First-principles data

orthorhombic Ba2 C10 La1 O3 (space group #59) by r2SCAN -> net moment 0.00 μB/atom